Calculated properties

We ran rev-vdW-DF2 on one silicon atom incorporated on the scandium sublattice of Al3Sc at 0.2 Å below the Al/Sc-terminated (111) face and found that its height of Si relative to the top atomic plane of the clean surface is -0.14 Å, its off-centre displacement of the silicon atom is 0.57 Å, its shortest Si–Al distance is 2.56 Å, its Bader charge on Si is -1.38 e and its maximum displacement of the host atoms is 0.18 Å.
When Si in place of one Mo atom 4.6 Å below the Mo/Si-terminated tetragonal MoSi2(110) surface is calculated with rev-vdW-DF2, the height of Si relative to the top atomic plane of the clean surface is -4.00 Å, the off-centre displacement of the silicon atom is 0.56 Å, the d(Si–nearest Si) is 2.47 Å, the shortest Si–Mo distance is 2.79 Å, the Bader charge on Si is -0.04 e and the maximum displacement of the host atoms is 0.31 Å.